crystal & symmetry & case & method & result \\
\hline
carbon & Fd$\bar{3}$m, No. 227 & relaxed (111)[11$\bar{2}$] shear, constant hydrostatic P = 4 GPa, stress and strain measured from the pressurized state & r2SCAN & strain along the plane normal under 21% shear 1.5 %; strain along the plane normal under 24.5% shear 2.0 %; strain along the plane normal under 28% shear 2.4 %; strain along the plane normal under 31.5% shear 2.8 %; strain along the plane normal under 33.2% shear 3.0 % \\
the product complex of the gas-phase ligand exchange TiF4 + SiH(CH3)3 → TiHF3 + SiF(CH3)3 & - & singlet & ωB97X-D3(BJ) & Ti-F bond length (bond that breaks during the reaction) 2.24 Å; bond order (Mayer) of the Ti–F bond broken on going from reactants to products 0.21; Si-H bond length (bond that breaks during the reaction) 4.09 Å; bond order (Mayer) of the Si–H bond broken on going from reactants to products 0.00; titanium–hydrogen distance for the bond that the reaction forms 1.67 Å; Ti-H Mayer bond order (bond formed by the reaction) 0.97 \\